DFT results

1. TaW2N3 [P-6m2], neutral V_N (next to 3 Ta and 3 W), 24-atom cell, from the pure elements: GGA-PBE energy of formation 1.36 eV
2. (11-20)-oriented YLuSe2F2 surface [R-3m], 6.1 Å film: HSE06 hybrid DFT theoretical Eg 2.96 eV
3. ZrTiN2 [P4/mmm], (110) surface, 4.4 Å film: r2SCAN meta-GGA theoretical Eg 0.00 eV
4. NbMo5, (100) film, about 8 Å thick ({111} on the underlying cubic axes), with Re for the outermost Mo: r²SCAN+SOC workfunction 4.45 eV